First-principles data

r2SCAN+rVV10 predicts that a SrTiO3-based perovskite alloy with 4 Nd on the Sr sublattice and 4 Al on the Ti sublattice per 8 formula units (one SQS, cell shape and volume relaxed to zero stress, space group Cc) (remark: not checked against measurements) has an effective number of nearest neighbors around Nd of 10.1, a maximum neodymium offset with respect to its site in the ideal structure of 0.17 Å, an average distance from Ti to its bonded neighbors of 1.940 Å, a d_min of Ti bonds of 1.910 Å, an effective number of nearest neighbors around Ti of 6 and a maximum titanium offset with respect to its site in the ideal structure of 0.03 Å.
r2SCAN+rVV10 predicts that a SrTiO3-based perovskite alloy with 1 Nd on the Sr sublattice and 1 Al on the Ti sublattice per 8 formula units (single SQS, zero stress, space group P1) (remark: not checked against measurements) has an effective number of nearest neighbors around Nd of 10.4, a maximum neodymium offset with respect to its site in the ideal structure of 0.16 Å, an average distance from Ti to its bonded neighbors of 1.948 Å, a d_min of Ti bonds of 1.903 Å, an effective number of nearest neighbors around Ti of 6 and a maximum titanium offset with respect to its site in the ideal structure of 0.06 Å.